Simulation summary

* WMoS4 in Pm: GFN1-xTB (tight binding) (remark: doubtful) electron effective mass 0.79 m_e
* ordered Cd₀.₂Zn₀.₈S in R3m, no. 160: GGA-PBEsol electron effective mass 0.15 m_e
* Bi₂Y in Cmce, no. 64: PET-MAD-S 1.6 (machine-learned potential) mean atomic volume 30 Å^3/atom
* Cd3SeTe2 in P3m1: GGA-PBEsol lowest ω_opt(Γ) (< 0 if imaginary) 27.57 1/cm
* Li₅MgP in P4/mmm, no. 123: GGA-PBE DOS within ~0.2 eV of EF 0.316 states/eV per atom
* SnSi₃C₂Ge₂ in P3m1, no. 156: GGA-PBE DOS within ~0.2 eV of EF 0.217 states/eV per atom
* FeNi₂Rb₅O₆ in I-42d, no. 122: PBE+U highest spin moment of any atom 4.110 Bohr magnetons
* ordered Ge₁.₅Si₁.₅N₄ in R-3m, no. 166, +3.6% axial strain in the [1-100] direction: HSE06@PBE computed direct band gap 2.666 eV